α-SnS [Pnma, orthorhombic], (010) face, 4.0 Å thick film / PET-OMAD-S (machine-learned potential) / surface energy γ: 0.3 J m-2
In2NP [Pmc21], (110) surface, 16.6 Å film / r2SCAN+D4 (remark: doubtful: it includes the strain energy of another functional's geometry) / surface energy γ: 0.8 J m-2